Calculated properties

According to r2SCAN meta-GGA, LiO8 (space group C2, monoclinic) (-2.4% (001) biaxial strain, out-of-plane dimension fixed) (remark: doubtful) has a mean nearest-neighbour (NN) spacing of 1.315 angstrom, a minimum first-shell distance around O of 1.206 angstrom and a longest O bond length in the first coordination shell of 1.231 angstrom.
At the PET-MAD-S 1.6 (machine-learned potential) level, Pb2SrS3 (space group Immm) (remark: without LO-TO splitting) shows a maximum zone-center phonon frequency (no LO-TO splitting) of 222 cm⁻¹.